First-principles data

Formula; Symmetry; Case; Method; Remark; Result
Sn2CaSrO6; P4/mmm; -; DFT-PBEsol; -; median of the optical transition energies 8.066 eV
double perovskite YBa2SbO6; -; -; DFT-r2SCAN; -; median of the optical transition energies 9.622 eV
GaKC2O6; R-3; -; DFT-r2SCAN; -; median of the optical transition energies 12.75 eV
SnZnAg2S4; I-42m; -; DFT-r2SCAN; -; median of the optical transition energies 5.409 eV
YbLaH2O4; Pm; -; TASK; 4f levels left out; median of the optical transition energies 11.80 eV
HfBaS3; R-3; -; DFT-PBEsol; -; median of the optical transition energies 5.273 eV
montroydite (HgO); Pnma; -2.4% uniaxial strain along [010], other dimensions held; rev-vdW-DF2; -; "median of the optical transition energies 4.859 eV; applied uniaxial stress (σ > 0 for tension) -1.440 GPa"
Bi2ZnO6; Pnnm; -; HSE06+BSE; -; median of the optical transition energies 3.730 eV
Zn2LuYP2O2; P2/m; -; DFT-r2SCAN; -; median of the optical transition energies 5.093 eV
CaGeF6; P-31c; -; DFT-PBEsol; -; median of the optical transition energies 13.55 eV
Pb2ZrCaO6; F-43m; -; HSE06+BSE; -; median of the optical transition energies 6.311 eV
Ti2BiKO6; R3; -; revTPSS; -; median of the optical transition energies 5.638 eV
HRhS2; Pmn21; -; G0W0+BSE; -; median of the optical transition energies 1.764 eV
SNF; P-421c; 2 GPa; rev-vdW-DF2; -; median of the optical transition energies 7.697 eV
CdPb3S4; P-43m; -; G0W0+BSE; -; median of the optical transition energies 4.673 eV
Zn5CdGeO8; Immm; -; DFT-PBEsol; -; median of the optical transition energies 7.545 eV
Bi4Ti3O12; I4/mmm; at 5 GPa; r2SCAN0; doubtful: the result may have an error that comes from the set-up or the analysis; median of the optical transition energies 8.654 eV
HfAu2K2Te4; C222; -; DFT (LDA); -; median of the optical transition energies 3.038 eV
Pb3MgS2SeTe; I4mm; +1.6% [110] uniaxial strain, lateral dimensions fixed; MS1; -; median of the optical transition energies 2.986 eV
Sc2BaTe4O12; P-1; uniaxial strain ε = -3.6% along [100]; LAK; -; "median of the optical transition energies 7.944 eV; E_strained − E_unstrained 5.147 meV/atom; applied uniaxial stress (σ > 0 for tension) -2.382 GPa"
HfS2; P-6m2; -; DFT (LDA); -; median of the optical transition energies 4.132 eV
HgCd5SSe5; P3m1; -; DFT-r2SCAN; -; median of the optical transition energies 4.817 eV
wurtzite GaAs; -; +3.6% [0001]/[1-100] shear strain; DFT-PBEsol; -; "median of the optical transition energies 3.527 eV; E_strained − E_unstrained 3.102 meV/atom; shear stress 1.196 GPa"
Lu2O3; Cmcm; -3% biaxial strain in the (010) plane, other dimensions held; DFT-PBEsol; -; "median of the optical transition energies 8.929 eV; E_strained − E_unstrained 31.86 meV/atom; mean in-plane normal stress in the tension-positive convention -14.03 GPa"
AuCl3; P21/c; -; r2SCAN+D3(BJ); -; median of the optical transition energies 4.522 eV
SnCd3Si2O8; C2/m; at the lattice parameters of Mg3SnSi2O8; DFT-r2SCAN; -; median of the optical transition energies 8.160 eV
GeTiO3; P4mm; at the lattice parameters of GeZrO3; HLE17; -; median of the optical transition energies 6.142 eV
AgCaSb; Pnma; +1.5% isotropic strain within the (001) plane; DFT-r2SCAN; -; "median of the optical transition energies 2.894 eV; E_strained − E_unstrained 2.725 meV/atom; mean in-plane normal stress in the tension-positive convention 1.147 GPa"
ZnBa2F6; I4/mmm; -; DFT-PBEsol; -; median of the optical transition energies 12.54 eV
rock-salt CaO; Fm-3m; -; r2SCAN+rVV10; -; median of the optical transition energies 9.564 eV
N; Immm; 3 GPa; LAK; -; median of the optical transition energies 11.73 eV
Pb2Mg2S2TeSe; Pm; -; DFT-r2SCAN; -; median of the optical transition energies 4.609 eV